{"compound": "monoclinic CaGa₂As₂", "space_group": "P2/m", "method": "Boltzmann equation in r2SCAN", "share of the lattice thermal conductivity that is tunnelling between modes at 300 K by the Boltzmann equation in r2SCAN [%]": 5.81, "ratio of the best direction's lattice thermal conductivity to the worst's at 300 K by the Boltzmann equation in r2SCAN": 1.73, "lattice thermal conductivity in its worst direction at 300 K by the Boltzmann equation in r2SCAN [W/(m K)]": 3.34, "mean width of the phonons, as a share of their frequency, at 300 K by the Boltzmann equation in r2SCAN [%]": 1.12, "mean lattice thermal conductivity at 300 K by the Boltzmann equation in r2SCAN [W/(m K)]": 4.53}
{"compound": "tetragonal Fe₃Co₄Al", "space_group": "P4/mmm", "method": "r2SCAN", "formation energy [eV/atom]": -0.31}
{"compound": "rhombohedral Gd₄AsSe₃", "space_group": "R3̄m", "method": "r2SCAN", "formation energy [eV/atom]": -2.00}
{"compound": "Sb2S3", "space_group": "R-3m", "method": "r2SCAN+rVV10, harmonic", "lowest optical phonon at Γ (negative if imaginary) by r2SCAN [cm⁻¹]": 51, "highest phonon at Γ without the LO shift by r2SCAN [cm⁻¹]": 291, "lowest phonon among the waves that double the cell (negative if imaginary) by r2SCAN [cm⁻¹]": -56, "most imaginary phonon (negative, or 0 if there is none) by r2SCAN [cm⁻¹]": -56, "top of the phonon spectrum by r2SCAN [cm⁻¹]": 291}
{"compound": "orthorhombic Ta₃B₄", "space_group": "Immm", "method": "Eliashberg theory (on r2SCAN's linear response, with PBEsol's spin-orbit correction)", "product of λ and the phonons' mean square energy in r2SCAN, with any correction for spin-orbit coupling [meV²]": 811, "logarithmic mean energy of the phonons that couple [meV]": 29.9}
{"compound": "hexagonal Sc₅Ir₃", "space_group": "P6₃/mcm", "method": "r2SCAN", "formation energy [eV/atom]": -0.88}
{"compound": "cubic perovskite RbPaO₃", "method": "r2SCAN", "volume [Å³/atom]": 16.8}
{"compound": "rhombohedral TiVC₂", "space_group": "R3̄m", "method": "r2SCAN", "formation energy [eV/atom]": -0.77}
{"compound": "triclinic Nb₂SiTe₄", "space_group": "P1̄", "method": "r2SCAN+rVV10", "shear modulus [GPa]": 28, "Young's modulus [GPa]": 68}
{"compound": "monoclinic Ag₂HgGeSeS₃", "space_group": "Pc", "system": "wavelength: 940, thickness: 600, diameter: 5, bias: 1.2, gap: HSE06, bands: hse06", "method": "AMSET (on HSE06's bands)", "mobility of electrons in the photodiode [cm²/(V s)]": 195.5, "mobility of holes in the photodiode [cm²/(V s)]": 16.2}
{"compound": "orthorhombic Sr₂SnO₄", "space_group": "Cmce", "method": "r2SCAN", "magnetic moment [μB/atom]": 0.00}
{"compound": "tetragonal Sc₅ZrCo₄", "space_group": "P4/mmm", "method": "r2SCAN", "bulk modulus [GPa]": 86}
{"compound": "FeB-type MnB", "space_group": "Pnma", "method": "r2SCAN, with independent particles", "film's extinction coefficient k at 248 nm": 2.27, "film's refractive index n at 248 nm": 2.36}
{"compound": "trigonal KBaGa", "space_group": "P3̄m1", "method": "PBEsol", "formation energy [eV/atom]": -0.26}
{"compound": "scheelite-type AgReO₄", "method": "DD-RSH-CAM with spin-orbit coupling", "calculated band gap [eV]": 4.67}
{"compound": "NiBe2", "space_group": "Fddd", "method": "G0W0@r2SCAN", "lifetime of electrons at 2 eV by G0W0 [fs]": 8.0, "inelastic mean free path of electrons at 2 eV by G0W0 [nm]": 7.7, "inelastic mean free path of electrons at 5 eV by G0W0 [nm]": 2.3, "lifetime of holes at 2 eV by G0W0 [fs]": 8.9, "inelastic mean free path of holes at 2 eV by G0W0 [nm]": 1.4}
{"compound": "monoclinic MgSnAsP", "space_group": "Cc", "method": "HSE06", "calculated least direct gap [eV]": 1.64, "calculated band gap with spin-orbit coupling [eV]": 1.59}
{"compound": "orthorhombic Sr₂GeS₄", "space_group": "Ama2", "method": "r2SCAN", "bulk modulus [GPa]": 37}
{"compound": "Zr₂InC MAX phase", "method": "phonons alone in r2SCAN, at 300 K", "mean free path of electrons at 300 K in r2SCAN [nm]": 14.1}
{"compound": "orthorhombic SmBS₃", "space_group": "Pna2₁", "method": "r2SCAN", "formation energy [eV/atom]": -1.46}
{"compound": "SmCuIn2", "space_group": "I4/mmm", "method": "PBEsol, harmonic", "lowest optical phonon at Γ (negative if imaginary) by PBEsol [cm⁻¹]": 59, "highest phonon at Γ without the LO shift by PBEsol [cm⁻¹]": 166, "lowest phonon among the waves that double the cell (negative if imaginary) by PBEsol [cm⁻¹]": -5, "top of the phonon spectrum by PBEsol [cm⁻¹]": 169}
{"compound": "Lu3Au3Sb4", "space_group": "I-43d", "system": "temperature: 300, mass of: Lu, mass: 138.9", "method": "Boltzmann equation in r2SCAN, with Lu's mass set to 138.9", "mean width of the phonons, as a share of their frequency, at 300 K by the Boltzmann equation in r2SCAN, with one element's mass changed [%]": 1.98, "share of the heat-carrying phonons' scattering that is by four-phonon collisions at 300 K by the Boltzmann equation in r2SCAN, with one element's mass changed [%]": 6.0, "free path beyond which half of the heat is carried at 300 K by the Boltzmann equation in r2SCAN, with one element's mass changed [nm]": 31.9}
{"compound": "rhombohedral BiSb₃Te₃(0001) surface", "space_group": "R3̄m", "method": "r2SCAN+rVV10", "work function [eV]": 4.53}
{"compound": "6H-Ba₄Ta₂O₉", "space_group": "P6₃/m", "system": "gap: own, wavelength: 589, thickness: 500", "method": "r2SCAN with independent particles and r2SCANh's gap, where absorption reaches 1 per μm", "photon energy at which absorption reaches 1 per μm [eV]": 5.55}
{"compound": "cubic Cu₆TaNbSe₈", "space_group": "F4̄3m", "method": "r2SCAN", "lattice thermal conductivity along a at 300 K by the Boltzmann equation in r2SCAN [W/(m K)]": 5.76, "lattice thermal conductivity along b at 300 K by the Boltzmann equation in r2SCAN [W/(m K)]": 5.76, "lattice thermal conductivity along c at 300 K by the Boltzmann equation in r2SCAN [W/(m K)]": 5.76, "free path beyond which half of the heat is carried at 300 K by the Boltzmann equation in r2SCAN [nm]": 149.1, "mean lattice thermal conductivity with one isotope of each element at 300 K by the Boltzmann equation in r2SCAN [W/(m K)]": 5.81, "share of the heat-carrying phonons' scattering that is by four-phonon collisions at 300 K by the Boltzmann equation in r2SCAN [%]": 9.4}
{"compound": "orthorhombic K₅AsS₄Br₂(1 1 1) surface", "space_group": "Amm2", "method": "r2SCAN+rVV10", "surface energy [J/m2]": 0.29}
{"compound": "orthorhombic YPtAl", "space_group": "Pnma", "method": "r2SCAN", "volume [Å³/atom]": 19.6}
{"compound": "TaMo3", "space_group": "Pm-3n", "method": "r2SCAN", "root-mean-square Fermi velocity [10⁵ m/s]": 3.60, "plasma frequency along a [eV]": 3.92, "plasma frequency along b [eV]": 3.92, "plasma frequency along c [eV]": 3.92}
{"compound": "trigonal Rb₃TlBe₂F₈", "space_group": "P3̄m1", "method": "r2SCAN0", "volume [Å³/atom]": 17.7}
{"compound": "monoclinic TiNb₂C₂", "space_group": "C2/c", "method": "linear response in r2SCAN", "electron-phonon coupling λ": 0.71}
{"compound": "tetragonal Y₂Cu₂In(1 1 0) surface", "space_group": "P4/mbm", "method": "r2SCAN", "surface energy [J/m2]": 1.33}
{"compound": "WNiB2", "space_group": "Pnma", "method": "r2SCAN", "product of λ and the phonons' mean square energy in r2SCAN [meV²]": 353, "logarithmic mean energy of the phonons that couple in r2SCAN [meV]": 22.1, "thermodynamic critical field at 0 K [mT]": 0}